{"formula": "cubic BP", "case": "boron vacancy (VB)", "xc": "r2SCAN with HSE06 band edges", "remark": "further charges may be stable", "unpaired electron number in the q = +1 state": 0.00, "unpaired electron number in the q = 0 state": 1, "unpaired electron number in the q = -1 state": 2, "unpaired electron number in the q = -2 state": 1}
{"formula": "CaZn(CO3)2", "sg": "R-3", "case": "Li on Ca's site", "xc": "r2SCAN with HSE06 band edges", "remark": "further charges may be stable", "unpaired electron number in the q = 0 state": 1, "unpaired electron number in the q = -1 state": 0.00}